Computed values

NpAs2 [P4/nmm]
functional: GGA-PBE
maximum local magnetic moment: 3.06 Bohr magnetons
J_s: 0.00 T
absolute value of the spin polarization at E_F: 0.0 %
lowest energy among non-FM spin configurations, referenced to FM: -7 meV per magnetic atom
observed: ordered moment = 1.45 μB (single crystal, for Np, ferromagnetic phase below 18 K, moments along c, neutron diffraction)

Fe₂MnS₄ [I4̄2m]
functional: r²SCAN+rVV10
maximum local magnetic moment: 4.00 Bohr magnetons
J_s: 0.00 T
lowest energy among non-FM spin configurations, referenced to FM: -461 meV per magnetic atom

MoTlCs₂F₆ [Fm3̄m]
functional: r²SCAN+U
maximum local magnetic moment: 1.75 Bohr magnetons
J_s: 0.17 T
lowest energy among non-FM spin configurations, referenced to FM: 0.0 meV per magnetic atom

Mn4Fe5Co6Si5 [I-4]
functional: r²SCAN
maximum local magnetic moment: 2.85 Bohr magnetons
J_s: 1.19 T
absolute value of the spin polarization at E_F: 97 %
lowest energy among non-FM spin configurations, referenced to FM: 51 meV per magnetic atom

MnMg₃LiTe₅ [C222₁]
functional: GGA-PBE
maximum local magnetic moment: 3.85 Bohr magnetons
J_s: 0.14 T
absolute value of the spin polarization at E_F: 100 %
lowest energy among non-FM spin configurations, referenced to FM: 6 meV per magnetic atom

TcCrLiO₄ [C222₁]
functional: r²SCAN+U
maximum local magnetic moment: 2.41 Bohr magnetons
J_s: 0.00 T
lowest energy among non-FM spin configurations, referenced to FM: -118 meV per magnetic atom

Ca4GdO(BO3)3 [Cm]
functional: GGA-PBE
maximum local magnetic moment: 6.78 Bohr magnetons
J_s: 0.00 T
lowest energy among non-FM spin configurations, referenced to FM: -3 meV per magnetic atom

NiCoTe2 [P-3m1]
functional: r²SCAN
maximum local magnetic moment: 1.43 Bohr magnetons
J_s: 0.00 T
absolute value of the spin polarization at E_F: 0.0 %

SnTi₂Zr [P4₂/mmc]
functional: r²SCAN
maximum local magnetic moment: 0.94 Bohr magnetons
J_s: 0.00 T
absolute value of the spin polarization at E_F: 0.0 %
lowest energy among non-FM spin configurations, referenced to FM: -20 meV per magnetic atom

CrVO₄H [P2₁]
functional: r²SCAN+U+rVV10
maximum local magnetic moment: 2.38 Bohr magnetons
J_s: 0.77 T
lowest energy among non-FM spin configurations, referenced to FM: 14.8 meV per magnetic atom

Ba4Fe4O9 [Cmmm]
functional: r²SCAN+U
maximum local magnetic moment: 3.90 Bohr magnetons
J_s: 0.00 T
lowest energy among non-FM spin configurations, referenced to FM: -177 meV per magnetic atom

Sr₂Cu₃O₈B₂ [C2/m]
functional: GGA-PBE
maximum local magnetic moment: 0.30 Bohr magnetons
J_s: 0.05 T
absolute value of the spin polarization at E_F: 100 %
lowest energy among non-FM spin configurations, referenced to FM: 423 meV per magnetic atom